orthorhombic NbAsS [#71], +1.5% uniaxial strain along [001]
functional: DFT-r2SCAN
volume: 17.7 Å³ per atom